Calculated properties

Crystal, Symmetry, Method, Result
W6AlGe, Pm-3, MACE-MPA-0 (machine-learned potential), polycrystalline shear modulus in the Voigt-Reuss-Hill approximation 118.2 GPa; Hill-averaged Young's modulus 315.7 GPa; single-crystal elastic constant C11 545.9 GPa; single-crystal elastic constant C12 208.2 GPa; single-crystal elastic constant C44 92.77 GPa; ν_H 0.336
B2 MgSc, -, PET-OMAD-S (machine-learned potential), polycrystalline shear modulus in the Voigt-Reuss-Hill approximation 23.13 GPa; Hill-averaged Young's modulus 59.61 GPa; single-crystal elastic constant C11 56.01 GPa; single-crystal elastic constant C12 42.52 GPa; single-crystal elastic constant C44 49.28 GPa; ν_H 0.289
MgCdSn2O6, R3, MACE-MPA-0 (machine-learned potential), polycrystalline shear modulus in the Voigt-Reuss-Hill approximation 75.06 GPa; Hill-averaged Young's modulus 194.7 GPa; single-crystal elastic constant C11 280.7 GPa; single-crystal elastic constant C12 125.0 GPa; single-crystal elastic constant C13 104.1 GPa; single-crystal elastic constant C33 225.6 GPa
silver bismuth tungstate, I-4, PBEsol, polycrystalline shear modulus in the Voigt-Reuss-Hill approximation 22.28 GPa; Hill-averaged Young's modulus 61.65 GPa; single-crystal elastic constant C11 136.6 GPa; single-crystal elastic constant C12 81.34 GPa; single-crystal elastic constant C13 62.03 GPa